Calculated properties

Compound, Space group, Functional, Remark, Mixing energy relative to SiO2 and GeO2 in the P6222 structure [meV atom⁻¹]
orthorhombic Si2GeO6, C222, PBE+D3, doubtful: it includes the strain energy of another functional's geometry, 7.763